Calculated properties

the aqueous cleavage of the Si-O bond of Si(C(CH3)3)(CH3)2-OSiH3 (a cluster model of a silylated oxide or low-k film) by acid hydrolysis with H3O⁺, 3 further explicit waters, etchant at 1 mol/L, direct path with no adduct by ωB97M-V/SMD//B3LYP-D4 (remark: this method missed its lab check; probably too high, as the hydronium must stay beside the bond) → overall free-energy barrier ΔG‡ (25 °C, largest climb from the reactants or any earlier minimum) 109.0 kJ/mol, log10(k_Eyring/s⁻¹) per bond at 25 °C with 1 mol/L etchant -6.3, log_10 of the second-order transition-state theory rate constant per bond in M⁻¹ s⁻¹ (25 °C, dilute limit) -6.3
silanol-terminated SiO₂(101) in the α-cristobalite structure, αOH = 4.9 OH/nm² (single silanols only), reaction O-Co(C5H5)* + H2 → O-CoH* + CpH (co-reactant's ligand exchange; following O-H* + CoCp2 → O-Co(C5H5)* + CpH; the grafted Co is bonded to one O and one OH of the surface), surface supercell of 1.63 nm² by ωB97M-V//r2SCAN+rVV10 (remark: r2SCAN+rVV10 missed its lab check on barriers; a spin crossing wasn't calculated; its electronic state is in doubt; the reference surface isn't in its lowest form) → apparent barrier referenced to separated reactants 0.85 eV
H-terminated Si(001)-(2×1), reaction GeH3(g) + H* → GeH4(g) (abstraction by a radical) at a surface Ge atom next to Ge, simulation cell of area 2.36 nm² by r2SCAN+rVV10 → reaction-induced change in the cell's outward surface dipole, with any gaseous byproduct removed, relative to the surface before the step -0.01 e Å
Si₂H₆ + chlorinated monoclinic HfO₂(1̄11) system with 2.3 terminal and 6.9 bridging Cl per nm², molecular adsorption, coverage 0.76 nm⁻² by RPBE-D3//r2SCAN+rVV10 (remark: not checked against measurements) → E_slab+ads − E_slab − E_ads,free -0.31 eV
amorphous In-Ga-Zn oxide (In:Ga:Zn = 5:1:6), Zn atom (bonded to 4 O; to 5 O without the defect; 3.45 Å from the defect) at an O vacancy with one H 2.5 Å away (charge -1; as H on metal; the missing O was bonded to 2 In and 2 Zn; the metals nearest to the vacant site are In at 1.6 Å, In at 1.9 Å, In at 2.5 Å, Zn at 2.5 Å and Zn at 2.8 Å) by r²SCAN (remark: not checked against measurements; a learned potential made the glass; it may ionize in a larger cell; metals trap two of the electrons, and in HSE06 such forms are almost never as stable as charge +1; includes a lasting rearrangement of the glass; without the cell's charged background, about 0.2 eV higher per unit of positive charge; with the core hole its sign may differ) → ΔEB(Zn 1s, initial state) with respect to the pristine-film Zn average -0.12 eV, ΔEB(Zn 1s, initial state) with respect to the same site in the defect-free cell 0.14 eV
GaN, Mn_Ga-O_N complex, charge +1, spin 2, about Cs symmetry, nucleus: Ga with 4 N at 1.94 to 1.98 Å, 3.24 Å from the atom with the most spin by PBEsol on HSE06 geometries → ⁶⁹Ga quadrupole coupling constant 8.57 MHz, spin density integrated over the atom's Voronoi cell 0.011 electrons
hydroxylated α-Al₂O₃(0001) with a bridging OH density of 15.3 nm⁻², gain peak (mostly the symmetric C-H stretch of CH3 bonded to Al) in the infrared difference spectrum (after less before, reacting groups only, field normal to the surface, 20 cm-1 line width) of the step O-SiMe3* + Al2Me6 → O-Al2Me5* + SiMe4 (earlier: SiMe3(NMe2) binds at O-H and loses NMe2 as HNMe2), simulation cell of 1.4 nm² by r2SCAN+rVV10 (remark: not checked against measurements; the product may have lower forms) → ΔIIR gained per cell (equal-height single line) 11 km/mol
antiferrodistortive SrTiO₃, point defect Ru_Ti, charge -1, spin 1/2, about C4h symmetry, nucleus: Ti with 6 O at 1.90 to 1.99 Å, 3.88 Å from the atom with the most spin, mean of 4 alike by r2SCAN on HSE06 geometries (remark: some of the distortion may be the host's own) → spin density integrated over the atom's Voronoi cell 0.002 electrons
m-ZrO₂, Cl_O-F_O complex, charge -1, spin 1/2, on the O site with 3 Zr at a mean 2.09 Å and the O site with 3 Zr at a mean 2.09 Å, about C1 symmetry, nucleus: Zr with 6 O at 2.09 to 2.37 Å and 1 Cl at 2.49 Å, with the most spin by HSE (remark: hardly checked against measurements for such a metal; this charge is never the stable one; much of the isotropic part may be the PAW potential's error; the isotropic part is numerically unsure by about 3 MHz; the orbital term is left out, and may be large; the isotropic part lacks core polarization) → ⁹¹Zr isotropic hyperfine coupling constant 52.4 MHz
a Si dangling bond (backed by three Si) near the interface of SiO2 on Si0.75Ge0.25(001) strained to Si, 0.8 Å into the Si0.75Ge0.25 from interface 2, total charge -1, reaction: Si-H → bare Si + H in a nearby bond by r²SCAN (remark: one path at one site in one model; the products have a lower arrangement; only H's modes are counted, with one too many at the saddle; the same calculation in HSE06 missed its lab check) → forward-barrier shift from zero-point motion with hydrogen -0.020 eV, zero-point energy contribution to the forward reaction barrier for deuterium -0.014 eV, zero-point energy correction to the reverse barrier for hydrogen 0.015 eV, ZPE(transition state) − ZPE(final state) for deuterium 0.011 eV, ΔE_ZPE (reaction, H) -0.035 eV, zero-point energy contribution to ΔE of reaction, with deuterium -0.024 eV
H_i defect in amorphous In-Al-Zn oxide, cation ratio In:Al:Zn = 3:1:2, site-averaged by r²SCAN (remark: a learned potential made the glass; not checked against measurements; leaves out levels buried in the valence band, so may be too shallow; some of its traps are shallow in r2SCAN, and may ionise in a larger cell) → filled defect level Ed − E_CBM (Kohn-Sham), charge -1, as a hydroxyl beside two trapped electrons -0.21 eV
P21/c monoclinic phase of ZrO₂ with Nd dopants at 6.25% of cation sites and charge-neutralizing O vacancies at 1.56% of sites, epitaxially strained to the (111) plane of the polar phase at +2% biaxial strain, in its own lowest-energy orientation, single Zr₃₀Nd₂O₆₃ SQS by r2SCAN+rVV10 → mass density 6.068 g/cc, effective polar phonon frequency 327 cm⁻¹
a-SiO₂/a-InGaZnO₄ stack (model 2), Si atom (bonded to 1 F at 1.58 Å and 3 O at 1.62 to 1.64 Å; bonded to the added F; 0.9 Å into the amorphous SiO2 from the interface) at an O vacancy with added 2 F (charge 0; at the interface) in a stack by PBEsol ΔSCF on HSE06 geometries (remark: atoms' shifts narrowly missed their lab check; one small model of the interface; the frozen core made Si's shifts 12% too large in test molecules) → Si 2p CLS vs. mean BE inside defect-free a-SiO₂ 0.28 eV, initial-state contribution to the Si 2p core-level shift relative to the mean line position inside defect-free amorphous SiO₂ 0.44 eV, core-hole screening part of the silicon 2p XPS peak shift from the mean position inside the defect-free amorphous SiO₂ layer -0.16 eV
amorphous InGaZnO_x (In/Ga/Zn molar ratio 1/1/2), O atom (bonded to 1 In, 1 Ga and 1 Zn; 3.92 Å from the defect) at an O vacancy holding one H (charge +1; as H on metal; the missing O was bonded to 1 In and 2 Zn; nearest metals Zn at 1.9 Å, Zn at 1.9 Å, In at 2.8 Å, Ga at 3.2 Å and Ga at 3.4 Å) by LAK on r2SCAN geometries (remark: such values missed their lab check; a learned potential made the glass) → electric quadrupole coupling constant C_Q of the O-17 nucleus 5.13 MHz
aqueous-phase scission of the aluminum–arsenic bond in Al(OH)₂(H₂O)-AsH₂ (a molecular model for AlAs) by HF, microsolvated by 3 extra waters, 1 mol/L etchant, metal binds the entering ligand first by ωB97M-V/C-PCM//B3LYP-D4 (remark: this method missed its lab check; the metal has fewer neighbors than in many solids, so may react far more easily than its film; the metal may hold too few waters; ωB97M-V's barriers on metals are below measured ones) → overall free-energy barrier ΔG‡ (25 °C, largest climb from the reactants or any earlier minimum) 57.3 kJ/mol, log10(k_Eyring/s⁻¹) per bond at 25 °C with 1 mol/L etchant 2.8
thermal Rh ALD (Rh(acac)(cod) + CH₃OH) on Rh(211), doses: 10 Pa for 2 s then 100 Pa for 10 s, with 5 s purges, acac: acetylacetonate, cod: 1,5-cyclooctadiene by a mean-field microkinetic model on optB88-vdW//rev-vdW-DF2 (worse than guessing on published processes) (remark: this model missed its lab check; every site acts as a step edge in the model; the precursor already loosens a ligand as it lands; the model has no sink for the precursor's carbon, so any that stays limits growth; saturation is unsure, as dense layers rebuild the surface; no growth of Rh, with solid C favoured; that may be false, as this functional puts deposition too far uphill) → net Rh loading per cycle at T = 100 °C 0.00 atoms/nm², net Rh loading per cycle at T = 200 °C 0.00 atoms/nm², net Rh loading per cycle at T = 300 °C 0.00 atoms/nm², net Rh loading per cycle at T = 400 °C 0.00 atoms/nm²
zircon (ZrSiO₄), Al_Si-V_O complex, charge +2, spin 1/2, about C1 symmetry, nucleus: Si with 4 O at 1.61 to 1.68 Å, 3.31 Å from the atom with the most spin by HSE (remark: the isotropic part lacks core polarization) → ²⁹Si isotropic hyperfine coupling constant 1.19 MHz, b(²⁹Si) (A∥ = a + 2b) -0.41 MHz
SiMe2(NMe2)2 adsorbed on hydroxylated β-Ga2O3(010), with 5.8 terminal OH and 5.8 bridging OH per nm², coverage 0.73 per nm², intact by HSE06-D3//r2SCAN+rVV10 (remark: not checked against measurements) → E_slab+ads − E_slab − E_ads,free -1.01 eV
hydroxylated wurtzite ZnO(0001), with 5.6 bridging OH per nm², reaction O-H* + InCl3 → O-InCl2* + HCl (first ligand exchange), simulation cell of area 1.08 nm² by r2SCAN+rVV10 (remark: not checked against measurements; includes a rearrangement of the surface; the polar slab has an unscreened field) → reactant adsorption energy (negative if bound) -2.97 eV
TaAs in I41md, free-standing 4.1 nm thick (001) film, 28 atomic layers, unlike faces with the top one Ta-terminated by PBEsol on rescaled r2SCAN geometries (remark: this method missed its lab check on elements' work functions; the relaxation wasn't fully converged) → (Φ_top + Φ_bottom)/2 4.63 eV
NbAs in I4₁md, freestanding 4.12-nm-thick (001)-oriented thin film, 28 atomic layers thick, inequivalent surfaces, Nb termination on top, 300 K, current along the high-conductivity in-plane <100> axis, atomic-sphere projection by r²SCAN (remark: magnetic here, unlike the bulk, perhaps spuriously; very sensitive to the Fermi level) → relative contribution of atomic layer 7 from the top (niobium) to the ballistic conductance 4.6 %, relative contribution of atomic layer 8 from the top (arsenic) to the ballistic conductance 0.4 %, relative contribution of atomic layer 9 from the top (niobium) to the ballistic conductance 2.9 %, relative contribution of atomic layer 10 from the top (arsenic) to the ballistic conductance 0.4 %, relative contribution of atomic layer 11 from the top (niobium) to the ballistic conductance 2.8 %, relative contribution of atomic layer 12 from the top (arsenic) to the ballistic conductance 0.4 %
amorphous In-Ga-Zn oxide (In:Ga:Zn = 3:2:1), In atom (neighbours O at 2.08, 2.10, 2.15, 2.15 and 2.18 Å; nearest metal Ga at 3.05 Å; 4.96 Å from the defect) at an O vacancy holding one H (charge 0; as H on metal; the missing O was bonded to 1 In, 1 Ga and 2 Zn; nearest metals Zn at 1.9 Å, Ga at 1.9 Å, Zn at 2.4 Å, In at 2.4 Å and Ga at 2.6 Å) by LAK on r2SCAN geometries (remark: a learned potential made the glass; this form is never the stable one in HSE06) → s-orbital spin population in the atom's PAW sphere 0.001 electrons, on-site p spin magnetisation within the PAW radius 0.001 electrons, d contribution to the atomic spin moment inside the PAW sphere 0.001 electrons
CH₃CNCH₃(ads) → CH₃CNCH₂(ads) + H(ads) on NiSi(010) (Ni/Si termination, b < a < c) by harmonic transition-state theory on r2SCAN+rVV10//rev-vdW-DF2 (remark: the same calculation in rev-vdW-DF2 missed its lab check on barriers) → log10 of the rate constant of the forward reaction in s⁻¹ at 200 °C 4.4, log10 of the rate constant of the forward reaction in s⁻¹ at 300 °C 5.7, log10 of the rate constant of the forward reaction in s⁻¹ at 400 °C 6.6, log10 of the reverse rate coefficient in s⁻¹ per surface site at 300 °C, for unit coverages of the reacting species 5.9
reactant complex of the gas-phase ligand exchange Ir(acac)(cod) + BCl3 → Ir(cod)Cl + BCl2OC(CH3)(CHC(CH3)(O)), singlet; acac: acetylacetonate, cod: 1,5-cyclooctadiene by PW6B95-D3(BJ)//ωB97X-D3(BJ) (remark: not checked against measurements) → enthalpy minus the summed enthalpies of the isolated reactants, all at 298 K -26.3 kJ/mol